According to DFT-HSE06, Lu3NiGa2In3 in P-62m (remark: doubtful: it includes the strain energy of another functional's geometry) has a ΔHf of -0.63 eV/atom.
According to DFT-PBEsol, Cl6MnSn in No. 149 (remark: not the ground state) has a ΔHf of -0.96 eV/atom.
According to DFT-HSE06, La5Zn3 in No. 193 (remark: doubtful: it includes the strain energy of another functional's geometry) has a ΔHf of -0.16 eV/atom.
According to SevenNet-0 (machine-learned potential), Cu2HgTiSeTe3 in Cm has a ΔHf of -0.31 eV/atom.
At the DFT-HSE06 level, InPbSb in Cm (remark: doubtful: it includes the strain energy of another functional's geometry) shows a ΔHf of 0.03 eV/atom.
According to DFT-r2SCAN, GeLi2RaSe4 in No. 121 has a ΔHf of -1.32 eV/atom.
At the SevenNet-0 (machine-learned potential) level, Ga4Nb3 in No. 71 shows a ΔHf of -0.21 eV/atom.
At the DFT-PBEsol level, Br2Cs2F4Hf in No. 12 shows a ΔHf of -2.92 eV/atom.
At the PET-OMat-S (machine-learned potential) level, Be2PN3 in Cmc21 shows a ΔHf of -1.08 eV/atom.
According to DFT-PBEsol, AsGaIn4Sb4 in No. 119 has a ΔHf of -0.08 eV/atom.
According to OFR2, AuCu3Pd in No. 15 (remark: doubtful: it includes the strain energy of another functional's geometry) has a ΔHf of -0.09 eV/atom.
At the MACE-MPA-0 (machine-learned potential) level, IrS4Sn in No. 10 (remark: doubtful: it includes the strain energy of another functional's geometry) shows a ΔHf of -0.33 eV/atom.